| Compound | Space group | System | Theory | Mean outward shift of the defect site's first shell of neighbours [Å] | Largest shift of a host atom [Å] |
|---|---|---|---|---|---|
| Ge2Sb2Te5 (GST225) | Cm | neutral antisite antimony on the tellurium sublattice (site 2 of 5), 36-atom cell | PBE | -0.038 | 0.087 |
| Hg5In2Te8 | I-4m2 | neutral mercury vacancy (site 2 of 2), 30-atom cell | PBEsol | -0.536 | 1.158 |
| CsCl | Cmmm | neutral Cl vacancy, under -3% of biaxial strain in the (110) plane, 32-atom cell | LDA | -0.005 | 0.026 |
| InGaZnO4 (indium gallium zinc oxide) | R3m | neutral gallium vacancy, 28-atom cell | PBEsol | 0.168 | 0.429 |
| GeSiSn | P3m1 | neutral germanium vacancy (next to 3 Ge and 1 Si), 36-atom cell | PBE | -0.230 | 0.363 |
| Al3B8Mg | Pmmm | neutral boron vacancy (site 3 of 3), 48-atom cell | PBEsol | 0.091 | 0.133 |
| AsBiBrNa | R3m | neutral bromine vacancy, 28-atom cell | r2SCAN+D3(BJ) | 0.134 | 0.171 |
| NiSi2Ti | Pmmn | neutral antisite titanium on the nickel sublattice, 32-atom cell | PBEsol | 0.046 | 0.382 |